With SevenNet-0 (machine-learned potential), we obtain for InAlS3 [Pm-3m] (remark: without LO-TO splitting) a highest Γ-point phonon frequency of 406 cm-1.